{"formula": "HfZrS3Te", "sg": "Pm", "case": "atomically thin sheet, number of layers: 2", "xc": "HSE06+D3", "valence band maximum below the vacuum level [eV]": 5.41}
{"formula": "Pt2Te3", "sg": "C2/m", "case": "Ag substituting for Pt (next to 6 Te), 1 in 12", "xc": "r²SCAN", "cell length a [Å]": 6.998, "b-axis length [Å]": 4.039, "c-axis length [Å]": 17.76, "mean distance between the dopant and its 6 nearest neighbours [Å]": 2.836, "volume change per atom [%]": 0.091}